With r2SCAN, we obtain for MnPtSeS3 in Pm (remark: not the ground state; doubtful: it includes the strain energy of another functional's geometry) an E<sub>f</sub> of -0.58 eV per atom.
Calculations on a thin (100)-oriented layer of SrZnAsF (approximately 8 Å thick, with Sb on the outermost As sites) with HSEsol yield a calculated bandgap of 1.09 eV.
Calculations on ordered Hg<sub>0.25</sub>Mg<sub>0.75</sub>Te in Pmm2, #25 with r2SCAN yield a Debye temperature from elastic constants of 174.0 K.
Calculations on a neutral Al vacancy (VAl) (15-fold site) in Fe<sub>5</sub>Al<sub>3</sub>B<sub>2</sub> in P4/mbm, #127 (supercell size: 40 atoms) with r2SCAN+rVV10 (remark: doubtful) yield a net μ<sub>spin</sub> per cell of 31.77 μB.